At the r2SCAN level, iron incorporated on the nickel sublattice (FeNi) (next to 1 Ge, 6 Ni and 6 Si) in rhombohedral ordered NiGe0.25Si0.75 in R3, rhombohedral (6.25% Fe doping) shows a lattice parameter a of 6.351 angstrom, a c of 7.867 angstrom, a mean dopant-site bond length (CN = 13) of 2.574 angstrom and a change in cell volume per atom of -0.766 %. At the PBE+D3(BJ) level, the (11-20) surface of Cd2AsCl in P3m1 (4.5 Å film) shows a valence band maximum below the vacuum level of 5.40 eV. At the r2SCAN level, tetragonal BaSrAlNbO6 in I4/mmm, tetragonal (remark: doubtful) shows a harmonic mean of the directional hole effective masses of 1.454 m_e. According to PBE, a neutral vacancy on the lead sublattice (VPb) (next to 1 C) in trigonal Pb3C2Ge in P3m1, trigonal (supercell of 24 atoms) has an average DOS within approximately ±0.4 eV of the Fermi level of 0.321 states/eV per atom. According to PBE+D3(BJ), a nanosheet of 2H-NbS2 in P6_3/mmc, hexagonal (3L) has a work function φ of 6.08 eV. At the r2SCAN level, a neutral vacancy on the sulfur sublattice (VS) (next to 4 Mg and 2 Zn) in tetragonal ordered Mg0.6Zn0.4S in I4/mmm, tetragonal (supercell of 50 atoms) shows a calculated widest band gap in the vicinity of the Fermi level of 0.869 eV. At the PBE level, Ba5Sr3Zn4S12 in Pm shows an E_f of -1.66 eV/atom. According to LDA, the (100) surface of TiW3 in C2/m (8.9 Å film) has an average DOS within approximately ±0.2 eV of the Fermi level of 0.996 states/eV per atom.